First-principles data

We ran rigid-ion Morse (force field) on GeTiO4 [P-42_1m] (biaxially strained by -1.6% in the (001) plane) and found that its energy relative to the unstrained cell is 7.627 meV/atom and its mean in-plane stress, positive in tension is -7.952 GPa.